DFT results

Q: What does r2SCAN on HSE06 geometries give for Ga-site W in hexagonal GaN (charge +1, spin 1, about C3v symmetry, nucleus: N with 1 W at 1.98 Å and 3 Ga at 1.98 to 1.99 Å, 1.98 Å from the atom with the most spin, mean of 3 alike)?
A: The quadrupolar coupling constant C_Q for nitrogen-14 is -0.65 MHz and the spin-up minus spin-down electron count in the atom's Voronoi cell is 0.073 electrons.

Q: What does r2SCAN on HSE06 geometries give for Al-site Mg paired with Al-site Be in w-AlN (charge 0, spin 1, about C1 symmetry, nucleus: N with 3 Al at 1.88 to 1.89 Å, with the most spin)?
A: The quadrupolar coupling constant C_Q for nitrogen-14 is 5.47 MHz and the spin-up minus spin-down electron count in the atom's Voronoi cell is 0.730 electrons.

Task: estimate the DD-PBE0 on HSE06 geometries result for Mg on B's site next to interstitial H in BN (space group F-43m) (charge +1, spin 1/2, about Cs symmetry, nucleus: N with 3 B at 1.52 Å and 1 Mg at 1.86 Å, with the most spin) (remark: probably depends on the cell's size; the sign means little, as η is near 1).
Answer: quadrupolar coupling constant C_Q for nitrogen-14 0.16 MHz